[SCAN] GeCrTe₃, two-dimensional structure: E_vac − E_CBM = 4.59 eV
[PBEsol+D3] orthorhombic NaLiAl₂Se₄(100) surface (C222₁), 9.1 Å slab: E_vac − E_CBM = 3.50 eV